bond scission of adsorbed RhCl2 that gives RhCl* and Cl* on rhodium (111)
functional: RPBE//rev-vdW-DF2
energy barrier for the surface reaction from the adsorbed initial state: 0.29 eV

bare Cu(111), reaction RuO4 → RuO3* + O* at a full inhibitor layer of 1-hexyne (bound by BuCCH → C6H9* + ½ H2; 6.1 per nm²), 1.48 nm² cell, gas at 10 Pa
functional: transition-state theory on r2SCAN+rVV10
remark: not checked against measurements; each molecule is taken to wait as the bound ion; from a constrained structure, not a true saddle; the inhibitors move aside, over an unknown barrier; the rate leaves out the wait in a deeper state, so may be far too fast; the top may be a constrained point on the way into the layer; with estimated vibrations
lg(k_rev/s⁻¹), T = 250 °C: -7.4
log10 of the reactive sticking coefficient at 250 °C: -4.4

reactant complex of the gas-phase reaction Ru(cyclo[CHCHCHCHN])(EtCp) + Si(OH)(OSiH3)3 → Ru(EtCp)(OH) + Si(OSiH3)3(cyclo[NCHCHCHCH]), singlet; second reactant: a molecular model of a lone silanol; surface modeled: silica
functional: ωB97M-V//ωB97X-D3(BJ)
remark: not checked against measurements
H_rel (298 K, separated reactants as zero): -58.6 kJ mol⁻¹

metal-insulator-metal stack (amorphous Al2O3, TiN(001) electrodes, O excess of 5.2 atoms/nm²), Ti atom (bonded to 6 N at 2.11 to 2.17 Å; 4.3 Å into the electrode from the electrode's outer plane) in a stack
functional: PBEsol ΔSCF on r2SCAN geometries
remark: atoms' shifts narrowly missed their lab check; one small model of the interface; the stack has a lower, rebuilt form
Fermi-level-referenced Ti 2p3/2 binding energy (calibrated with one measured line): 455.49 eV
relative Ti 2p binding energy (mean line inside the electrode set to zero): 0.01 eV
Ti 2p XPS shift (initial-state part, referenced to the average peak position inside the electrode): 0.01 eV
final-state component of the Ti 2p CLS (vs. mean line in the electrode interior): 0.00 eV

dissociation of adsorbed Ta(CO) into adsorbed Ta and adsorbed CO on the Si-terminated TaSi2(10-12) surface
functional: rev-vdW-DF2
remark: this method puts whole depositions too far uphill; the surface itself rearranges
energy of reaction with all species adsorbed separately: 0.96 eV

additional aluminum atom in the amorphous Na2Si2O5 matrix, mean over cells' lowest sites
functional: PBEsol on r2SCAN geometries
remark: not checked against measurements; a learned potential made the glass; charge or spin leaves the guest in some cells; a charge between them is left out, as it didn't stay on the guest
E(3+/+) - E_VBM: 2.74 eV

(101) face of alpha-cristobalite SiO2 carrying 4.9 hydroxyls per square nanometre as single silanols, C atom (in C4H9AlO; bonded to O and 2 C) of the adsorbed product of the step O-AlMe(OiPr)* + H → O-AlMe(OCMe2)* + H2 (earlier: AlMe2(OiPr) monomer binds at O-H and loses Me as CH4), coverage 0.61 per nm²
functional: r2SCAN+rVV10
remark: the product may have lower forms
bond length d(C-O): 1.38 Å
length of the C–C bond: 1.49 Å
height relative to the topmost heavy atom of the surface before adsorption: 2.0 Å

diamond cubic silicon (space group No. 227), substitutional O atom, charge -1, C2v symmetry
functional: HSE06 at r2SCAN's lattice
⟨d(O–Si)⟩ (defect O, 2 neighbors, 64-site cell, 1 k-point): 1.675 Å

low-density amorphous structure of InGaZnO4 at 5.53 grams per cubic centimetre, In atom (neighbours O at 2.15, 2.20, 2.23, 2.24 and 2.27 Å; H at 1.93 Å; nearest metal In at 3.15 Å; 1.93 Å from the defect) at interstitial H (charge -1; as H on metal; nearest metals In at 1.9 Å, In at 2.0 Å, In at 3.6 Å, In at 3.7 Å and In at 3.7 Å)
functional: r2SCAN ΔSCF
remark: not checked against measurements; a learned potential made the glass; usually not the lowest form at this charge; without the cell's charged background, about 0.2 eV higher per unit of positive charge
In 3d binding energy relative to the average for indium in the defect-free film: -0.19 eV

amorphous SiCN:H dielectric whose H atomic fraction is 39% (represented by Si36N22C28H54), one HF molecule
functional: transition-state theory on r2SCAN on r2SCAN+rVV10 geometries
remark: not checked against measurements; the glass is a bond-switching model; for the intact gas, which may also react with the glass; uncertain by an order of magnitude or more; a real film may be far more permeable; in some cells a lower path may be missing, or the barrier is only a lower bound for its path, or the top is approximate, as no saddle converged, or what the saddle joins is unconfirmed
log10 P (P in mol m⁻¹ s⁻¹ Pa⁻¹, dilute gas, 200 °C, median of 5 cells): -13.7
log10 P (P in mol m⁻¹ s⁻¹ Pa⁻¹, dilute gas, 400 °C, median of 5 cells): -13.7

zincblende Si0.5Ge0.5 (space group No. 216), C interstitial defect, an ordered alloy, charge -1, spin 1/2, about Cs symmetry, nucleus: Si with 4 Ge at 2.40 to 2.49 Å, 5.86 Å from the atom with the most spin
functional: HSE06
net unpaired spin inside the atomic Voronoi polyhedron: 0.047 electrons
s contribution to the site's PAW-sphere spin magnetisation: 0.008 electrons
net p-electron spin within the atom's projector augmented-wave sphere: 0.015 electrons

hydroxylated monoclinic ZrO2(-111), with 4.5 bridging OH per nm², carrying the product of O-H* + Ru(EtCp)2 → O-Ru(EtCp)* + EtCpH, reaction Ru(EtCp)* + H2 → RuH* + EtCpH, 1.33 nm² cell
functional: r2SCAN+rVV10
remark: not checked against measurements; the precursor's own reaction is doubtful
reaction energy from the separated reactants to the adsorbed products: -0.22 eV
net reaction energy with reactants and products at infinite separation: 2.72 eV
energy cost of desorbing the volatile by-product: 2.94 eV

Al(iPr-amd)Cl2 adsorbed on Al-terminated θ-CuAl2(001), iPr-amd: N,N'-diisopropylacetamidinate
functional: rev-vdW-DF2
remark: this method missed its lab check
binding energy to the surface (negative if bound): -1.30 eV
formation energy referenced to solid Al and gas-phase CH4, NH3, HCl and H2: 1.72 eV

gas-phase ligand exchange Ru(acac)2(CO)2 + SiH2Cl2 → Ru(acac)Cl(CO)2 + SiH2ClOC(CH3)(CHC(CH3)(O)), acac: acetylacetonate
functional: PW6B95-D3(BJ)//ωB97X-D3(BJ) (ωB97X-V for some structures)
remark: not checked against measurements
activation enthalpy ΔH‡ at 298 K for the singlet pathway from isolated reactants: 72.5 kJ mol⁻¹

bare Al(111), Cl atom (bonded to Ti, and to Al of the surface; one of 2 alike) of intact adsorbed TiCl4, coverage 0.91 per nm²
functional: RPBE ΔSCF on r2SCAN+rVV10 geometries
remark: not checked against measurements
chemical shift of the chlorine 2p3/2 binding energy relative to chlorine bonded to titanium in TiCl4 vapour, corrected by adding the work function of the adsorbate-free surface: -3.12 eV

antipolar orthorhombic Pbca ZrO2 with a strontium cation fraction of 6.25% and a compensating oxygen-vacancy concentration of 3.12% of O sites, stress-free, one quasi-random Zr30Sr2O62 cell
functional: HSE06 on r2SCAN+rVV10 geometries
remark: not checked against measurements
ΔE_HOMO relative to the polar Pca2_1 phase, aligned at the anions: -0.03 eV
conduction band edge relative to that of the polar Pca21 phase, with levels aligned at the anions: 0.20 eV

gas-phase reaction GeH3(tBu) → GeH4 + Me2C=CH2
functional: transition-state theory on r2SCAN-D4//PBE0-D3(BJ)
remark: not checked against measurements
log10(k∞/s⁻¹) at 200 °C: -28.3
log10(k∞/s⁻¹) at 300 °C: -21.0
log10(k∞/s⁻¹) at 400 °C: -15.8

gaseous GeH2(NHMe2), name: (dimethylamine)dihydridogermanium
functional: binary-encounter-Bethe (BEB) theory on Hartree-Fock orbitals with an ωB97M-V threshold
remark: not checked against measurements
total electron ionization (EI) cross-section maximum: 12.8 Å²
energy of the electron-impact ionisation cross-section maximum: 64 eV

electron-induced dipolar dissociation (DD) of an isolated In(OH2) molecule into [H2O]⁺ and In⁻
functional: CCSD(T)//ωB97X-D3(BJ)
remark: not checked against measurements; an atom's spin-orbit lowering may be too small
thermochemical threshold Eth(0 K): 12.34 eV

monoclinic HfO2 (space group P21/c), C on O's site next to Ca on Hf's site, charge -1, at a 3-fold site of O, C1 symmetry, local vibrational mode: the only one
functional: r2SCAN
fraction of the mode's kinetic energy localized on the defect's C atom: 0.74
normalized kinetic energy distribution (KED) weight in the mode for a neighboring O atom 1.48 Å away from the defect's C: 0.20

a-Si3N4 surface bearing 4.3 NH2 groups and 4.3 NH groups per nm², WF6 adsorbed on a full inhibitor layer of acetic acid (bound by AcOH + NH2* → C2H3O2* + NH3; 4.3 per nm²), less one molecule per cell,, 1.16 nm² cell
functional: transition-state theory on optB88-vdW//r2SCAN+rVV10
remark: not checked against measurements; one patch of a glass that a learned potential made; the slab has a lower form; with estimated vibrations
Arrhenius activation energy of molecular desorption at 400 °C: 0.68 eV
decadic logarithm of the molecular desorption rate constant in s⁻¹ at 250 °C: 10.6
decadic logarithm of the molecular desorption rate constant in s⁻¹ at 400 °C: 12.1
decadic logarithm of the molecular desorption rate constant in s⁻¹ at 550 °C: 13.0

nitrogen-on-oxygen substitutional defect in amorphous indium-gallium-zinc oxide (In:Ga:Zn molar ratio of 2:1:2)
functional: HISS
remark: a learned potential made the glass; not checked against measurements, and a related check on crystals missed
site-to-site spread (1σ) in the reaction energy of filling V_O from ½N2 (empty q = 0, filled q = -1, EF at the CBM): 0.55 eV
site-to-site spread (1σ) in the reaction energy of filling V_O from ½N2 (empty q = +2, filled q = -1, EF at the CBM): 0.90 eV

amorphous oxide with a metal composition of In:Ga:Zn = 5:1:3, In atom (with a share of the trapped electrons; neighbours O at 2.12, 2.21, 2.22, 2.23 and 2.23 Å; nearest metal Zn at 2.91 Å; 2.06 Å from the defect) at an O vacancy (charge 0; the missing O was bonded to 2 In and 1 Zn; nearest metals In at 1.4 Å, In at 2.1 Å, Zn at 2.2 Å, In at 3.2 Å and Zn at 3.3 Å)
functional: r2SCAN ΔSCF
remark: not checked against measurements; a learned potential made the glass
In 3d binding energy relative to the average for indium in the defect-free film: -0.25 eV

gas-phase ligand-exchange reaction SiF4 + AlH3 → SiHF3 + AlH2F
functional: ωB97X-D3(BJ)
entropy of activation at 298 K and 1 bar (singlet pathway, from separated reactants): -137.6 J/(mol K)
ZPVE term in the enthalpy barrier for the singlet channel with respect to infinitely separated reactants: 13.3 kJ mol⁻¹

V8O (space group No. 136)
functional: r2SCAN+rVV10//rev-vdW-DF2
remark: not checked against measurements; open d shells are described poorly without a U
ΔGf(200 °C) from V(s) and O2(g, 1 bar), harmonic approximation: -0.478 eV/atom
ΔGf(300 °C) from V(s) and O2(g, 1 bar), harmonic approximation: -0.461 eV/atom
ΔGf(400 °C) from V(s) and O2(g, 1 bar), harmonic approximation: -0.445 eV/atom

amorphous oxide with a metal composition of In:Ga:Zn = 4:2:3, O vacancy (charge +1; the missing O was bonded to 1 In, 1 Ga and 1 Zn; nearest metals Ga at 1.9 Å, Zn at 2.4 Å, In at 2.5 Å, Zn at 2.9 Å and In at 3.5 Å)
functional: r2SCAN
remark: not checked against measurements; a learned potential made the glass; it may ionize in a larger cell; this form is never the stable one in HSE06
overall ESR hyperfine broadening from In, Ga and H nuclei (standard deviation σ): 103.8 mT
rms width of the whole ESR spectrum from In, Ga and H hyperfine coupling with the dominant nucleus omitted: 33.0 mT
spin participation number divided by the number of atoms in the cell (N ≈ 170): 0.034

reaction 2 TaCl5(g) + 13/2 [AlH(CH3)2]2(g) → Ta2Al(s) + 5 Al(CH3)3(g) + 4 Al(CH3)2Cl(g) + 3 Al(CH3)Cl2(g) + 13/2 H2(g)
functional: optB88-vdW//rev-vdW-DF2
remark: this method missed its lab check, putting depositions too far uphill
reaction energy (electronic): 0.67 eV
Gibbs free energy of reaction at 200 °C and 1 bar partial pressure of each gas: -6.92 eV
Gibbs free energy of reaction at 300 °C and 1 bar partial pressure of each gas: -8.38 eV
Gibbs free energy of reaction at 400 °C and 1 bar partial pressure of each gas: -9.85 eV

zirconium nitride (space group No. 225), Ru diffusing interstitially
functional: HSE06 on r2SCAN geometries
remark: not checked against measurements; a hybrid on so coarse a k-mesh is unreliable in a metal
3D migration barrier: 0.19 eV

single gas-phase pair of neutral In and La atoms, lowest electronic state found, positive if the La end is positive
functional: scalar-relativistic r2SCAN
dipole moment with the atoms 1.4 Å apart: 6.67 D
dipole moment with the atoms 1.5 Å apart: 7.07 D
dipole moment with the atoms 1.6 Å apart: 7.22 D
dipole moment with the atoms 1.8 Å apart: 7.05 D
dipole moment with the atoms 2 Å apart: 6.81 D
dipole moment with the atoms 2.2 Å apart: 6.63 D

tantalum phosphide (space group No. 109), unsupported 1.74-nm-thick nanosheet with (112) faces, made, 16 atomic layers, unlike faces with the top one Ta-terminated, 300 K, current along [1-10]
functional: PBEsol on rescaled r2SCAN geometries
remark: not checked against measurements; functionals differ widely on its moments
ballistic conductance normalised to width: 3.80 G₀/nm
ballistic conductance per unit cross-sectional area: 0.170 ×10¹⁵ S/m²
ratio of ballistic conductance per cross-sectional area to that of the bulk: 3.14
σ/σ_bulk in the constant relaxation time approximation with τ = τ_bulk: 1.23

TiN (space group Fm-3m), Cu on Ti's site at the top of the slip by 1/2[1-10] on (110)
functional: r2SCAN
net atomic charge of Cu from Bader analysis, site nearest the fault plane: 0.71 e
nearest-neighbour distance of Cu at the site closest to the fault plane: 1.952 Å
copper Bader net charge away from the fault (bulk-like site): 0.78 e
shortest interatomic distance to Cu at a site far from the fault: 2.162 Å
relaxation volume far from the fault: 0.4 Å^3

tungsten trioxide (space group No. 14), B interstitial defect
functional: DD-RSH-CAM
shortest B–O separation, defect charge +3: 1.35 Å
shortest B–O separation, defect charge +2: 1.35 Å
shortest B–O separation, defect charge +1: 1.35 Å